First-principles data

crystal, symmetry, case, theory, remark, result
Al2PbGeI2, P3m1, "sheet, 1 layer", PBE+D3(BJ), -, mean nearest-neighbour (NN) spacing 2.834 angstrom; thickness excluding van der Waals radii 8.629 angstrom; lattice parameter along the a axis 4.001 angstrom
GeSb2Te4, R3m, "sheet, 2 layers", rVV10, doubtful, work function Φ 4.39 eV